Calculated properties

## aluminum nitride, Zr substituting for Al, atoms exchanged with reservoirs of the pure elements
r2SCAN with HSE06 band edges results
remark: not checked against measurements
formation energy with the Fermi level at midgap: 0.91 eV
most stable charge state with the Fermi level at midgap: 1 e

## N on O's site in amorphous InGaZnO4 of low density (4.75 g/cm³), at an O site originally bonded to Ga at 1.84 Å, Ga at 2.02 Å, In at 2.25 Å, Zn at 2.35 Å
HISS results
remark: a learned potential made the glass; not checked against measurements, and a related check on crystals missed; one site in one model
(1+/1-) thermodynamic transition level below the conduction band edge: 1.22 eV
(1+/1-) thermodynamic transition level above the valence band edge: 2.18 eV

## clean NiSi(010) surface (indexed in Pnma with b as the shortest axis), surface Si atom (bonded to H, 4 Ni and Si; 0.1 Å above the adsorbate-free surface's top heavy atom; one of 2 alike) beside reacted AlH3(NMe3) (split into C3H11AlN (on Ni and Si) and H (on Si)), coverage 0.89 × 10¹⁴ cm⁻²
PBEsol ΔSCF on r2SCAN+rVV10 geometries results
remark: its lab check passed, but had no case like this; the thin slab distorts; the surface is metastable, as it has a lower form; other products may be lower
EB(Si 2p3/2) (EF = 0, calibrated to one experimental line): 99.60 eV
EB(Si 2p3/2) − EB(substrate Si 2p3/2): -0.16 eV

## 4H-SiC in P63mc, Bi on Si's site, 4H polytype, hexagonal (h) Si site, charge +1, no free-carrier scattering, 1e20 defects/cm³, averaged over directions
HSE06 (partly with r2SCAN force constants) + T-matrix and Boltzmann transport results
remark: the same calculation in r2SCAN missed its lab check on dopants that give free carriers; the defect's scattering is probably a little low; from a small supercell, whose images affect the defect strongly
lattice contribution to the thermal conductivity at 200 K: 181 W m⁻¹ K⁻¹
lattice contribution to the thermal conductivity at 400 K: 114 W m⁻¹ K⁻¹
lattice contribution to the thermal conductivity at 600 K: 84.5 W m⁻¹ K⁻¹

## oxygen vacancy in amorphous indium–gallium oxide (In:Ga atomic ratio 1:1), number of atoms: 180, sample index: 3
DD-PBE0 + transition-state theory with r2SCAN prefactors results
remark: a learned potential made the glass; not checked against measurements; the highest saddle's energy is only estimated; corrected for the glass's own relaxation
effective activation energy of defect diffusion, charge state +2, 100 to 400 °C: 1.64 eV
log₁₀(D₀ / cm² s⁻¹) for charge state +2, 100–400 °C: -2.1

## H solute at the Σ13 (431)/[1̄11] symmetrical tilt grain boundary of fcc Cu, A = 0.98 nm² per solute
DFT (r2SCAN) results
remark: this method missed its lab check
energy change on moving the solute from an interstitial site in bulk Cu to the most stable segregation site: -0.20 eV

## amorphous In-Ga-Zn-O (In:Ga:Zn = 1:3:6), O atom (neighbours Ga at 1.87 Å (which has 3 O), Zn at 1.99 Å (4 O), Zn at 2.07 Å (4 O), In at 2.50 Å (6 O); 1.61 Å from the defect) at an O vacancy (charge +1; the missing O was bonded to 2 Ga and 1 Zn; nearest metals Ga at 1.1 Å, Ga at 2.1 Å, Zn at 2.4 Å, Zn at 3.1 Å and Zn at 3.6 Å)
HSE06 on r2SCAN geometries results
remark: a learned potential made the glass; this form is never the stable one in HSE06
spin-up minus spin-down s-electron count in the atomic PAW sphere: 0.005 electrons
α minus β p-electron population in the atom's PAW sphere: 0.080 electrons

## a regular Si-Ge bond near the interface of SiO2 on Ge(001), 0.2 Å into the amorphous SiO2 from interface 2, total charge 0, reaction: Si-Ge + H2 → Si-H + H-Ge
HISS results
remark: one path at one site in one model; not checked against measurements
transition-state energy relative to the isolated neutral site and gas-phase H₂: 2.43 eV
FS energy referenced to the separated reactants, neutral site and gas-phase H₂: 0.91 eV